According to DFT-HSE06, Mo in an interstitial position in ordered Ga₀.₁₂₅Al₀.₈₇₅N (Cm) (alloy with an ordered atomic arrangement) has a Mo–N nearest-neighbour bond length for charge +3 of 2.05 Å, a Mo–N nearest-neighbour bond length for charge +2 of 2.06 Å, a Mo–N nearest-neighbour bond length for charge +1 of 2.17 Å, a Mo–N nearest-neighbour bond length for charge 0 of 2.22 Å and a Mo–N nearest-neighbour bond length for charge -2 of 2.24 Å. At the DFT-HSE06 level, a Mo-on-Al substitution in Al₃YN₄ (Cm) (alloy with ordered site occupancy, 2a crystallographic site with 4 adjacent nitrogen atoms, 1.95 Å away on average) shows a Mo–N nearest-neighbour bond length for charge +3 of 1.83 Å, an off-centre displacement of the Mo atom at charge +3 of 0.03 Å, a Mo–N nearest-neighbour bond length for charge +2 of 1.85 Å, an off-centre displacement of the Mo atom at charge +2 of 0.10 Å, a Mo–N nearest-neighbour bond length for charge +1 of 1.96 Å and an off-centre displacement of the Mo atom at charge +1 of 0.20 Å.